We ran r2SCAN on BaAg3F12 (space group R-3c) and found that its magnetization is 0.050 T and its spin polarization at EF is -99 %.